Calculated properties

A (1 1 0) slab of Mn2FeAl3 (P4/mmm) (film thickness 8.0 Å) was studied in HLE17 (remark: doubtful), where its work function equals 5.16 eV.
Within PBEsol, Ge replacing Si (GeSi) (5-fold site) in LaFeSi2 (Cmcm) (substituted fraction x = 1/16) is found to have a near-Fermi-level density of states (DOS, window half-width ≈ 0.4 eV) of 0.638 states/eV per atom.